DFT results

Q: What does r2SCAN on PBEsol geometries give for indium atoms randomly occupying tantalum lattice sites in cubic elemental tantalum (space group Im3̄m) (3.0 defects per 100 lattice sites)?
A: The approximate relative contribution of tantalum to the PDOS at EF is 99 % and the approximate relative contribution of indium to the PDOS at EF is 1 %.